Computed values

| Crystal | Case | Method | Remark | Shortest P–O bond [angstrom] | Longest P–O bond length [angstrom] | Bond length d(P-C) [angstrom] | Height above the topmost non-hydrogen atom of the adsorbate-free surface [angstrom] |
|---|---|---|---|---|---|---|---|
| amorphous Al₂O₃ surface with OH at an areal density of 7.2 nm⁻² | P atom (bonded to 3 O and C) of intact adsorbed BuPO3H2, surface concentration Γ = 0.45 nm⁻² | r²SCAN+rVV10 | one small patch, and a learned potential made the glass; the surface is metastable, as it has a lower form | 1.51 | 1.59 | 1.78 | 0.8 |